DFT results

| compound | case | functional | remark | result |
|---|---|---|---|---|
| α-quartz SiO2(10-10) with 7.6 vicinal silanols per nm² | etch step (*O)3Si(OH) + HF(g) + HF(g) → (*O)2SiF(OH) + *OH + HF(g) (HF breaking the Si-O back bond, with a second HF as the proton's relay), 1.31 nm² cell | HSE06-D3(BJ)//r2SCAN+rVV10 | not checked against measurements; a better way to the gas may need less | desorption energy of the gas-phase product 0.71 eV |
| β-phase Si3N4(0001) with mixed surface termination, 6.0 NH2 plus 6.0 NH per nm² | etch step (*N)2(*NH)Si(NH2) + HF(g) + HF(g) → (*N)(*NH)SiF(NH2) + *NH + HF(g) (HF breaking the Si-N back bond (to *N), with a second HF as the proton's relay), 1.50 nm² cell | RPBE//r2SCAN+rVV10 | not checked against measurements; a better way to the gas may need less | E_des of the gaseous product 0.09 eV |
| H-Ge(110) surface with each top Ge atom singly terminated | etch step (*Ge)(*GeH)2Ge• + Cl2(g) → (*Ge)(*GeH)2GeCl + Cl(g) (the dangling bond taking Cl from Cl2), 1.36 nm² cell | r2SCAN+rVV10 | not checked against measurements; other bonds change too | desorption energy of the gas-phase product 1.55 eV |
| bare monoclinic HfO2(-111) | etch step *OH + *OH → *O + H2O(g) (H2O forming from OH and a neighbouring OH; once the site has reacted with 2 HF), 1.31 nm² cell | r2SCAN+rVV10 | not checked against measurements; a better way to the gas may need less; other bonds change too; the reference surface relaxed to a lower form | E_des of the gaseous product 1.94 eV |
| amorphous Ta2O5 with 4.7 OH per nm² | etch step *Ta + *OH + HF(g) → *Ta-F + H2O(g) (HF turning OH into H2O), at a site with one Ta that starts bonded to O at 1.90, O at 1.90, O at 1.90, O at 2.04, O at 2.09 and O at 2.10 Å, 1.27 nm² cell | RPBE//r2SCAN+rVV10 | not checked against measurements; a better way to the gas may need less; one patch of a glass that a learned potential made; the surface is metastable, as it has a lower form | desorption energy of the gas-phase product 0.56 eV |
| clean GaSb(110) surface | etch step *Ga + *SbH2 + HCl(g) → *Ga-Cl + SbH3(g) (HCl turning SbH2 into SbH3; once the site has reacted with 2 HCl), 1.58 nm² cell | r2SCAN+rVV10 | not checked against measurements; a better way to the gas may need less | desorption energy of the gas-phase product 0.80 eV |
| (2×1)-reconstructed Si0.5Ge0.5(100) surface with each dimer atom terminated by one hydrogen atom | etch step (*Ge)2(*SiH)Ge• + Br2(g) → (*Ge)2(*SiH)GeBr + Br(g) (the dangling bond taking Br from Br2), 1.22 nm² cell | r2SCAN+rVV10 | not checked against measurements; one random arrangement of the alloy; other bonds change too; the by-product is still bonded | desorption energy of the gas-phase product 1.07 eV |
| AlN(10-10) slab whose top Al atoms each carry one NH2 and whose top N atoms each carry one H | reaction NH2* + H2O2 → OOH* + NH3 (surface group's replacement), 0.93 nm² cell | rev-vdW-DF2//r2SCAN+rVV10 | not checked against measurements; includes a rearrangement after desorption; other bonds change too | gaseous product desorption energy -0.73 eV |